When Cs₂VBr₄F₂ (C2/m) is calculated with r2SCAN+U+rVV10, the V/N is 29.1 Å³/atom. When BaMgPtAl (R3m) is calculated with r2SCAN, the V/N is 26.8 Å³/atom.